PBEsol on HSE06 geometries gives a vacancy of In next to a vacancy of P in zinc-blende InP (space group F-43m) (charge +1, spin 1/2, about Cs symmetry, nucleus: In with 4 P at 2.54 to 2.57 Å, 2.56 Å from the atom with the most spin) (remark: the isotropic part lacks core polarization) an A_iso(¹¹⁵In) of -71.3 MHz and a ¹¹⁵In anisotropic HF coupling A_aniso (A∥ = A_iso + 2A_aniso) of -1.82 MHz.
HSE06 on r2SCAN geometries gives an In atom (bonded to 6 O at 2.09 to 2.25 Å) in amorphous In-Ga-Zn oxide (In:Ga:Zn = 10:1:1) (defect-free, quenched sample 2) (remark: such values missed their lab check, which had only other elements; a learned potential made the glass) a ¹¹⁵In nuclear quadrupole coupling constant (C_Q) of 142 MHz.
HSE gives Mn on La's site in hexagonal La2O3 (space group P-3m1) (net spin 2 μB at charge +2 and 3 μB at charge +1) (remark: one charge is never the lowest (negative U); such energies were too low in their lab check) an E_em for electron capture at q = +2 (vertical, if radiative) of 2.12 eV and an E_abs for electron photoemission to the conduction band from q = +1 (vertical) of 5.13 eV.
r2SCAN with HSE06 band edges gives Sn on Hf's site in monoclinic HfO2 (space group P21/c) (remark: the host's gap may be too narrow; the carriers probably lie mostly on the host's atoms) an E(0/-2) - E_VBM of 4.41 eV and an E_CBM - E(0/-2) of 1.28 eV.
r2SCAN+rVV10 gives the etch step *Mo + *Br → MoBr(g) (the Mo is an adatom, and takes Br from the terrace) on Mo(110) with a terrace Br coverage of 0.9 nm⁻² (surface area of 1.12 nm² per cell) a ΔE_ZPE for the activation barrier of -0.01 eV.
HSE predicts that F_O-Hᵢ in α-aluminium oxide (space group R3̄c) (ground-state configuration in each charge state) (remark: it may have changed its form; not checked against measurements) has an ε(0/-2) − E_VBM at -2% biaxial (001) strain of 8.105 eV and an ε(0/-2) − E_VBM at +2% biaxial (001) strain of 7.322 eV.
RPBE//rev-vdW-DF2 gives Mo(CO)₃ on the Mo/Si-terminated (110) surface of tetragonal MoSi₂ (remark: the same calculation in rev-vdW-DF2 missed its lab check) a formation energy relative to Mo(s), CH₄(g), H₂O(g) and H₂(g) of 5.34 eV.
ωB97X-D3(BJ) predicts that gaseous PO(OMe)2⁻ (singlet, anion of: dimethoxooxophosphorus) has a net atomic charge of phosphorus in the Hirshfeld scheme of 0.11 e, a Hirshfeld partial charge on the terminal oxygen bound to the central phosphorus of -0.51 e, a minimum Hirshfeld charge of any OMe ligand of -0.30 e and a highest charge on one methoxido ligand from Hirshfeld population analysis of -0.29 e.